Computed values

amorphous In-Ga-Zn-O (In:Ga:Zn = 1:3:2), O atom (bonded to 1 In and 2 Ga; 3.48 Å from the defect) at an O vacancy holding one H (charge +1; as H on metal; the missing O was bonded to 3 Ga; nearest metals Ga at 1.8 Å, Ga at 1.8 Å, Ga at 3.3 Å, Ga at 3.4 Å and Ga at 3.4 Å) | HSE06 on r²SCAN geometries (remark: such values missed their lab check; a learned potential made the glass) | C_Q(¹⁷O) 5.40 MHz
amorphous oxide of In and Zn in the atomic ratio 5:1, Zn atom (bonded to 5 O; 2.46 Å from the defect) at an O vacancy holding two H (charge +2; as one H on metal and a hydroxyl; the missing O was bonded to 2 In and 1 Zn; nearest metals Zn at 1.8 Å, In at 2.2 Å, In at 2.5 Å, In at 3.4 Å and In at 3.4 Å) | r2SCAN (remark: such values missed their lab check; a learned potential made the glass) | nuclear quadrupole coupling constant C_Q of ⁶⁷Zn -35.2 MHz | quadrupolar asymmetry parameter ηQ 0.48
clean Mo(110), Pt atom (bonded to 4 C, and to 4 Mo of the surface) of intact adsorbed Pt(MeCp)Me3, adsorbate coverage of 0.89 per nm² | r²SCAN on r²SCAN+rVV10 geometries (remark: partly dissociated, with a bond stretched by over 18%) | ground-state QTAIM charge of Pt -0.02 e | atoms-in-molecules (AIM) charge on Pt with the core vacancy present and its charge counted 0.02 e | adsorbate Bader electron gain in the core-hole state (overstates charge transfer) 0.77
isolated Ni adatom on Au(111) under 1.5% biaxial compressive strain | transition-state theory on RPBE with r²SCAN+rVV10's prefactor (remark: not checked against measurements) | single-path hopping rate in the most favourable direction at 25 °C 7.3e+10 s⁻¹ | single-path hopping rate in the most favourable direction at 100 °C 1.6e+11 s⁻¹
thermal ALD of Rh on Rh(100) from Rh(CH2CHCHCH2)Cp, then O2, doses: 10 Pa for 2 s then 100 Pa for 10 s, with 5 s purges | a mean-field microkinetic model on RPBE//rev-vdW-DF2 (worse than guessing on published processes) (remark: this model missed its lab check; the precursor already loosens a ligand as it lands; the model has no sink for the precursor's carbon, so any that stays limits growth; saturation is unsure, as dense layers rebuild the surface; no growth of Rh, with solid RhO2 favoured; that may be false, as this functional puts deposition too far uphill) | net GPC (Rh, 100 °C) 0.00 atoms/nm²
hydroxyl-covered wurtzite-type ZnO(0001) bearing 5.6 bridge-bonded OH groups per square nanometer, surface Zn atom (bonded to 4 O, and to Cl of the adsorbate; 1.2 Å below the adsorbate-free surface's top heavy atom) beside reacted TaCl5 (split into Cl4Ta (on O and Zn) and Cl (on Zn)), adsorbate coverage of 0.92 per nm² | HSE06 ΔSCF on r²SCAN+rVV10 geometries (remark: its lab check passed, but had no case like this; the slab has an unscreened polarization field; the slab's own field lowers the top's lines by roughly 0.2 eV against the substrate's; its calibration, in a metal, may not carry over; other products may be lower) | Zn 2p3/2 BE (vs. E_vac of the adsorbate-free surface, one-point calibration to experiment) 1024.38 eV
ordered Hf0.5Zr0.5O2 in Pc, #7, nitrogen replacing oxygen adjacent to aluminum replacing hafnium, polar orthorhombic phase, Hf and Zr in alternate (001) planes, charge +1, spin 1/2, on the O site with 2 Hf and 1 Zr at a mean 2.11 Å, about C1 symmetry, nucleus: Zr with 6 O at 2.03 to 2.22 Å and 1 N at 2.36 Å, 2.36 Å from the atom with the most spin | PBEsol on HSE06 geometries (remark: the isotropic part is numerically unsure by about 3 MHz; the isotropic part lacks core polarization) | isotropic component of the ⁹¹Zr hyperfine tensor 7.61 MHz
reaction Rh(cyclo[CCHCHCHCH])* → Rh* + cyclo[CCHCHCHCH]* on Si-terminated MnP-type RhSi(011) (axes b < a < c) precovered with 15.2 Si per nm², slab cell with a surface area of 1.58 nm² | harmonic transition-state theory on RPBE//rev-vdW-DF2 (remark: the surface itself rearranges; an adsorbed state may be short-lived; the saddle has no imaginary mode on a rigid slab) | 200 °C forward rate constant, log10(k/s⁻¹) 0.1 | 300 °C forward rate constant, log10(k/s⁻¹) 2.4 | 400 °C forward rate constant, log10(k/s⁻¹) 3.9